Simulation summary

* amorphous Ga-Zn-O with Ga:Zn = 1:2, Zn atom (bonded to 5 O; 3.76 Å from the defect) at an O vacancy with one H 2.6 Å away (charge -1; as H on metal; the missing O was bonded to 4 Zn; the metals nearest to the vacant site are Zn at 1.5 Å, Zn at 1.6 Å, Zn at 1.8 Å, Zn at 2.1 Å and Zn at 3.5 Å): HSE06 on r²SCAN geometries (remark: such values missed their lab check; a learned potential made the glass; metals trap two of the electrons, and in HSE06 such forms are almost never as stable as charge +1) C_Q(⁶⁷Zn) 17.8 MHz
* amorphous In-Zn-O with In:Zn = 1:5, Zn atom (bonded to 4 O; 3.70 Å from the defect) at an O vacancy holding two H (charge 0; as two H on metals; the missing O was bonded to 4 Zn; nearest metals Zn at 1.7 Å, Zn at 2.0 Å, Zn at 2.1 Å, Zn at 2.6 Å and In at 3.1 Å): LAK on r²SCAN geometries (remark: such values missed their lab check; a learned potential made the glass) C_Q(⁶⁷Zn) 16.4 MHz
* amorphous Ga-Zn oxide (Ga:Zn = 1:5), Zn atom (bonded to 4 O at 1.87 to 2.11 Å), defect-free, quenched sample 5: HSE06 on r²SCAN geometries (remark: such values missed their lab check; a learned potential made the glass) C_Q(⁶⁷Zn) 24.9 MHz
* amorphous oxide with a metal composition of In:Ga:Zn = 1:1:2, Zn atom (with a share of the trapped electrons; neighbours O at 1.96, 2.01 and 2.10 Å; nearest metal In at 2.75 Å; 1.94 Å from the defect) at an O vacancy with one H 4.3 Å away (charge -1; as H on metal; the missing O was bonded to 2 In and 2 Zn; the metals nearest to the vacant site are In at 1.7 Å, Zn at 1.9 Å, Zn at 2.0 Å, Zn at 2.6 Å and Zn at 3.3 Å): LAK on r²SCAN geometries (remark: such values missed their lab check; a learned potential made the glass; it may ionize in a larger cell; metals trap two of the electrons, and in HSE06 such forms are almost never as stable as charge +1; includes a lasting rearrangement of the glass) C_Q(⁶⁷Zn) 14.1 MHz, electric field gradient asymmetry parameter 0.69
* amorphous In-Zn oxide (In:Zn = 1:1), Zn atom (neighbours O at 1.93, 1.94 and 1.97 Å; H at 1.67 Å; nearest metal Zn at 2.72 Å; 1.67 Å from the defect) at an O vacancy holding two H (charge 0; as two H on metals; the missing O was bonded to 3 In; nearest metals In at 1.9 Å, In at 2.3 Å, In at 2.4 Å, Zn at 3.2 Å and Zn at 3.3 Å): r²SCAN (remark: such values missed their lab check; a learned potential made the glass; includes a lasting rearrangement of the glass) C_Q(⁶⁷Zn) -10.1 MHz, electric field gradient asymmetry parameter 0.60
* amorphous In-Zn-O with In:Zn = 1:3, Zn atom (bonded to 4 O; 3.51 Å from the defect) at an O vacancy holding one H (charge -1; as H on metal; the missing O was bonded to 1 In and 3 Zn; nearest metals Zn at 1.5 Å, Zn at 1.9 Å, In at 2.2 Å, Zn at 2.7 Å and Zn at 2.9 Å): HSE06 on r²SCAN geometries (remark: such values missed their lab check; a learned potential made the glass; it may ionize in a larger cell; metals trap two of the electrons, and in HSE06 such forms are almost never as stable as charge +1) C_Q(⁶⁷Zn) 18.7 MHz
* amorphous oxide with a metal composition of In:Ga:Zn = 1:2:1, Zn atom (bonded to 4 O; 3.81 Å from the defect) at an O vacancy (charge 0; the missing O was bonded to 1 In and 2 Ga; nearest metals Ga at 1.5 Å, Ga at 1.8 Å, In at 2.9 Å, In at 2.9 Å and Zn at 3.2 Å): LAK on r²SCAN geometries (remark: such values missed their lab check; a learned potential made the glass) C_Q(⁶⁷Zn) -15.8 MHz
* amorphous oxide with a metal composition of In:Ga:Zn = 1:3:6, Zn atom (neighbours O at 1.97, 2.02 and 2.10 Å; H at 1.68 Å; nearest metal Ga at 3.01 Å; 1.68 Å from the defect) at interstitial H (charge -1; as H on metal; nearest metals Zn at 1.7 Å, Ga at 1.9 Å, Ga at 2.8 Å, In at 2.8 Å and Zn at 2.9 Å): HSE06 on r²SCAN geometries (remark: such values missed their lab check; a learned potential made the glass; usually not the lowest form at this charge) C_Q(⁶⁷Zn) 21.2 MHz, electric field gradient asymmetry parameter 0.80
* amorphous Ga-Zn-O with Ga:Zn = 5:1, Zn atom (bonded to 4 O; to 5 O without the defect; 3.71 Å from the defect) at an O vacancy holding one H (charge +1; as H on metal; the missing O was bonded to 3 Ga; nearest metals Ga at 1.6 Å, Ga at 2.0 Å, Ga at 3.0 Å, Ga at 3.1 Å and Zn at 3.3 Å): LAK on r²SCAN geometries (remark: such values missed their lab check; a learned potential made the glass; includes a lasting rearrangement of the glass) C_Q(⁶⁷Zn) -14.6 MHz
* amorphous oxide with a metal composition of In:Ga:Zn = 1:1:4, Zn atom (bonded to 4 O; 3.51 Å from the defect) at interstitial H (charge -1; as a hydroxyl; nearest metals Zn at 2.5 Å, In at 2.6 Å, Zn at 2.9 Å, In at 2.9 Å and Zn at 3.4 Å): r²SCAN (remark: such values missed their lab check; a learned potential made the glass; metals trap two of the electrons, and in HSE06 such forms are almost never as stable as charge +1; includes a lasting rearrangement of the glass) C_Q(⁶⁷Zn) 45.8 MHz, electric field gradient asymmetry parameter 0.31
* amorphous In-Zn-O with In:Zn = 1:2, Zn atom (bonded to 5 O; 3.53 Å from the defect) at an O vacancy (charge 0; the missing O was bonded to 3 In and 2 Zn; nearest metals Zn at 1.6 Å, In at 1.9 Å, In at 2.4 Å, Zn at 2.4 Å and In at 2.7 Å): LAK on r²SCAN geometries (remark: such values missed their lab check; a learned potential made the glass; includes a lasting rearrangement of the glass) C_Q(⁶⁷Zn) -7.6 MHz
* amorphous In-Zn-O with In:Zn = 2:1, Zn atom (bonded to 5 O at 1.95 to 2.39 Å), non-defective cell, melt-quench realization 5: r²SCAN (remark: such values missed their lab check; a learned potential made the glass) C_Q(⁶⁷Zn) -35.0 MHz, electric field gradient asymmetry parameter 0.14
* amorphous oxide with a metal composition of In:Ga:Zn = 2:1:3, Zn atom (bonded to 4 O; 3.84 Å from the defect) at interstitial H (charge -1; as H on metal; nearest metals Zn at 1.7 Å, Ga at 1.8 Å, In at 2.6 Å, Ga at 3.0 Å and Zn at 3.0 Å): LAK on r²SCAN geometries (remark: such values missed their lab check; a learned potential made the glass; usually not the lowest form at this charge) C_Q(⁶⁷Zn) 14.3 MHz
* amorphous oxide with a metal composition of In:Ga:Zn = 5:1:6, Zn atom (bonded to 4 O at 1.91 to 2.13 Å), non-defective cell, melt-quench realization 6: r²SCAN (remark: such values missed their lab check; a learned potential made the glass) C_Q(⁶⁷Zn) 36.7 MHz, electric field gradient asymmetry parameter 0.48
* amorphous Ga-Zn-O with Ga:Zn = 1:1, Zn atom (bonded to 4 O; 2.77 Å from the defect) at an O vacancy (charge +2; the missing O was bonded to 1 Ga and 3 Zn; nearest metals Ga at 2.1 Å, Zn at 2.7 Å, Zn at 2.8 Å, Zn at 2.9 Å and Ga at 3.2 Å): HSE06 on r²SCAN geometries (remark: such values missed their lab check; a learned potential made the glass; includes a lasting rearrangement of the glass) C_Q(⁶⁷Zn) -18.6 MHz
* amorphous oxide with a metal composition of In:Ga:Zn = 5:1:3, Zn atom (neighbours O at 1.90, 2.03, 2.06 and 2.20 Å; H at 1.73 Å; nearest metal Zn at 2.93 Å; 1.73 Å from the defect) at interstitial H (charge -1; as H on metal; nearest metals Zn at 1.7 Å, Zn at 1.9 Å, In at 2.3 Å, Ga at 2.4 Å and Zn at 3.1 Å): HSE06 on r²SCAN geometries (remark: such values missed their lab check; a learned potential made the glass; usually not the lowest form at this charge) C_Q(⁶⁷Zn) 14.6 MHz, electric field gradient asymmetry parameter 0.64